PBEsol predicts that Rh₂Ta₃V₃ (R32) has an incompressibility of 237 GPa. HSE06 predicts that neutral V_Zn (8-fold site) in AlCa₂Ga₄Zn₃ (P-4m2) (30-atom simulation cell) has a density of states N(E) averaged over approximately EF ± 0.4 eV of 0.277 states/eV per atom. HSE06 predicts that Cl substituting for S in CdIn2S2Se2 (C2) (1 in 10) has a substitution energy of 0.9 eV. HSE12s+SOC predicts that a thin (100)-oriented layer of Mo₄Zr (approximately 7 Å thick, {210} in cubic notation, with chromium replacing the outermost molybdenum) (remark: doubtful) has a density of states N(E) averaged over approximately EF ± 0.2 eV of 0.756 states/eV per atom. HSE06 predicts that the (11-20) surface plane of Al₆Cu₃Rh (P3m1) (d_slab = 4.1 Å) has a work function of 4.7 eV. HSE06 gives AuBi₂La (P4/nmm) a density of states N(E) averaged over approximately EF ± 0.4 eV of 0.296 states/eV per atom. r2SCAN gives NbTe2 (P63/mmc) a density of states N(E) averaged over approximately EF ± 0.4 eV of 0.636 states/eV per atom. r2SCAN predicts that Nb_Ti in HfInNTi (P-3m1) (1-in-8 replacement) has a density of states N(E) averaged over approximately EF ± 0.4 eV of 0.424 states/eV per atom. PBEsol predicts that neutral V_Mo (site 3 of 8) in Mo₈P₅ (Pm) (26-atom supercell, Mo-rich conditions) has a defect formation enthalpy ΔHf of 1.9 eV. r2SCAN gives the (010) surface plane of As₂BIn₂P (Imm2) (d_slab = 7.8 Å) an average distance from each atom to its closest neighbor of 2.337 Å, a film thickness t from the outermost nuclear positions of 6.517 Å and a separation of the closest pair of atoms of 2.039 Å. r2SCAN predicts that a neutral Al vacancy (site 4 of 5) in NiAg4Al5 (Pm) (40-atom cell, from the pure elements) (remark: doubtful: it includes the strain energy of another functional's geometry) has a defect formation enthalpy ΔHf of 0.6 eV. HSE06 predicts that W_In in rock-salt indium monoselenide (1-in-16 replacement) (remark: doubtful: it includes the strain energy of another functional's geometry) has a substitution energy of 1.7 eV. PET-OMat-S (machine-learned potential) predicts that neutral V_P (site 5 of 5) in Ba₂IP₇ (P2₁/m) (40 atoms per supercell, pure elements as reference) has a defect formation enthalpy ΔHf of 1.8 eV. r2SCAN gives the (100) surface of AgZnPS4 (I-4) (11.3 Å film) an EA of 3.5 eV. PBEsol predicts that the (11-20) surface plane of BaBiO₆Rh (P312) (d_slab = 10.8 Å) has an EA of 5.9 eV. PBEsol predicts that neutral Zrᵢ in Ge₃V₂Zr₃ (P6₃/mcm) (32 atoms per supercell, pure elements as reference) has a defect formation enthalpy ΔHf of 3.4 eV. r2SCAN+SOC predicts that HfTi3Mo4C8 (P-1) has a density of states N(E) averaged over approximately EF ± 0.4 eV of 0.312 states/eV per atom. SOGGA predicts that the (101) surface plane of MoZr₅ (P4/mmm) (d_slab = 6.4 Å) has a density of states N(E) averaged over approximately EF ± 0.2 eV of 1.403 states/eV per atom. MS1 gives Br_O in B1 calcium oxide (1-in-16 replacement) (remark: doubtful: the moment doesn't fit the electron count, so bands are partly filled on this k-mesh) a total spin moment ms of the cell of 0.778 μ_B and a largest on-site spin moment of 0.027 μ_B. HSE06 predicts that AsCdPSi (Cc) has a lattice parameter a of 8.211 Å, a unit-cell parameter b of 8.212 Å, a unit cell dimension c of 6.700 Å, a crystal density of 4.535 g cm⁻³, an average distance from each atom to its closest neighbor of 2.361 Å and an angle between the a and c axes of the conventional cell of 127.0 degrees. optB88-vdW predicts that As substituting for Bi in Sr2Ca2SbBiO (I4mm) (1 in 5) has a substitution energy of -0.7 eV. HSE06 gives Ga_Zn in Au₃Pd₇Zn₂ (Fmmm) (1-in-6 replacement) a density of states N(E) averaged over approximately EF ± 0.4 eV of 0.352 states/eV per atom. EAM (force field) gives the (100) surface plane of FeNi₂Pt (I-4m2) (d_slab = 7.3 Å) a specific surface energy of 2.3 J/m2. MS-PBEl gives H_O (next to 2 Cd, 1 Ga and 1 In) in CdGaInO₄ (Cm) (1-in-16 replacement) (remark: doubtful: it includes the strain energy of another functional's geometry) a substitution energy of 3.0 eV.